IrPt7Si8 [Pm, no. 6], +3% equibiaxial strain in (100) by MACE-MPA-0 (machine-learned potential) -> elastic strain energy 26.47 meV per atom, ⟨σ∥⟩ (tension positive) 8.847 GPa
InGaAlP3 [C2221] by PBE0 (remark: doubtful: it includes the strain energy of another functional's geometry) -> energy per atom referenced to the Imm2 atomic arrangement 0.546 meV per atom
C4Si2TaW [P3m1, no. 156], -2.4% equibiaxial strain in (0001) by DFT (r2SCAN) -> mean atomic volume 12 A^3/atom
CrGe2Si2W [Amm2, no. 38], ε_biax = +2% in the (100) plane, all other strains zero by DFT (LDA) (remark: doubtful) -> density of states within about 0.2 eV of the Fermi energy 0.197 states/eV per atom
Ge2LaLuMg [Cmmm, no. 65] by SevenNet-l3i5 (machine-learned potential) -> isotropic shear modulus μ (Hill approximation) 31.02 GPa, Young's modulus (Voigt–Reuss–Hill average) 80.82 GPa, Poisson's ratio (Voigt–Reuss–Hill average) 0.303, longitudinal wave velocity of the polycrystalline aggregate 4.020 km/s, isotropic aggregate VS 2.139 km/s, Debye temperature from elastic constants 247.8 K
NNbO3Ti [P21, no. 4], cell parameters taken from ZrNbNO3 by DFT-PBEsol (remark: without LO-TO splitting) -> highest phonon wavenumber at q = 0 (without LO–TO splitting) 776 1/cm
CuGaNiPt [F-43m, no. 216] by SCAN -> density of states within about 0.2 eV of the Fermi energy 0.527 states/eV per atom, average electron speed at the Fermi level 5.320 10⁵ m/s
In3GaAs2Sb2 [R3m] by PET-OMAD-S (machine-learned potential) -> mean atomic volume 30 A^3/atom
TiVCl6 [P-31m], +1.6% uniaxial strain along [0001] by PBE+D3(BJ) -> mean atomic volume 24 A^3/atom
HfSnTe8W2 [C2/m, no. 12] by DFT-PBEsol -> mean atomic volume 29 A^3/atom
PtSSe, ultrathin sheet, both in-plane lattice constants changed by -0.8% by MS2 (remark: doubtful) -> ionization potential (IP) 5.8 eV
CdCu [Pm-3m, no. 221], +1.5% equibiaxial strain in (001) by DFT (r2SCAN) -> density ρ 9.283 g/cc, mean nearest-neighbour distance 2.735 Å, smallest first-neighbour distance of copper 2.735 Å, longest Cu bond length in the first coordination shell 2.735 Å, relative change in the (001) interplanar spacing -2.611 %
GeSi3O8 [C2/m] by DFT (r2SCAN) -> K0 296 GPa
BiGa2LaO6 [P4/mmm, no. 123], P = 12 GPa by mBJ -> calculated Eg 3.6 eV
BaO6SrTi2 [I4mm, no. 107], under +4.5% shear between [001] and [100] by DFT (LDA) (remark: doubtful) -> elastic strain energy 9.645 meV per atom, shear stress 5.733 GPa
W2MoO9 [Cmmm], -2% biaxial strain in the (001) plane by PET-MAD-S 1.6 (machine-learned potential) -> elastic strain energy 17.96 meV per atom, ⟨σ∥⟩ (tension positive) -9.916 GPa